crystal & space group & method & result \\
\hline
InMg$_{4}$Pd$_{3}$ & P4/mmm, No. 123 & r2SCAN meta-GGA & C11 139 GPa; C12 44.3 GPa; C13 78.8 GPa; C33 87.8 GPa; C44 61.1 GPa; C66 25.0 GPa \\
SrSc4S6 & Cmcm & r2SCAN meta-GGA & C11 156 GPa; C12 56.4 GPa; C13 41.6 GPa; C22 129 GPa; C23 53.1 GPa; C33 129 GPa \\
ZrTiMn4 & R3m & r2SCAN meta-GGA & C11 199 GPa; C12 10.8 GPa; C13 13.6 GPa; C33 178 GPa; C44 72.2 GPa; C14 4.1 GPa \\
AlMnO$_{5}$Y & Pbam, No. 55 & r²SCAN+U & C44 94.3 GPa; C55 107 GPa; C66 108 GPa \\
C$_{16}$H$_{28}$N$_{2}$O$_{4}$ & P$\bar{1}$, No. 2 & r²SCAN+rVV10 & C44 7.8 GPa; C55 6.1 GPa; C66 8.5 GPa; C14 -2.2 GPa; C15 -1.5 GPa; C16 -0.9 GPa \\
C$_{9}$H$_{9}$Br$_{3}$ & P$\bar{1}$, No. 2 & r²SCAN+rVV10 & C44 10.1 GPa; C55 5.7 GPa; C66 2.8 GPa; C14 -1.1 GPa; C15 2.7 GPa; C16 0.9 GPa \\
Ga$_{3}$V$_{2}$ & P4/m, No. 83 & r2SCAN meta-GGA & C11 224 GPa; C12 72.8 GPa; C13 72.1 GPa; C33 227 GPa; C44 94.1 GPa; C66 71.6 GPa \\
Ca$_{2}$O$_{8}$SrV$_{2}$ & R$\bar{3}$, No. 148 & r2SCAN meta-GGA & C11 141 GPa; C12 75.6 GPa; C13 65.5 GPa; C33 200 GPa; C44 52.2 GPa; C14 -11.6 GPa \\